First-principles data

1. loss of one O atom from adsorbed HCOOH to the Ir(111) surface, leaving CHOH* and O*, at a fluorine precoverage of 11.6 atoms per nm², lateral cell area: 1.03 nm²: optB88-vdW//rev-vdW-DF2 (remark: the same calculation in rev-vdW-DF2 missed its lab check on clean surfaces' barriers) activation energy from the adsorbed reactant 1.85 eV, reverse reaction barrier with respect to separately adsorbed products 1.45 eV, change in apparent activation energy relative to the clean surface, both measured from the gas phase -0.12 eV
2. NH3* dissociation to NH2* + H* over the hexagonal MoSi2(10-11) surface with Si termination: rev-vdW-DF2 (remark: this method missed its lab check) activation energy from the adsorbed reactant 0.89 eV, E_TS − E(gas-phase reactant) -0.06 eV